* BaPdTe, (110) film, about 11 Å thick (on the ordered crystal's own axes): HISS electron affinity 2.6 eV
* MgHgZnTe3 (space group Cm, No. 8), (0 1 0) face, 4.5 Å thin film: DFT-r2SCAN electron affinity 3.3 eV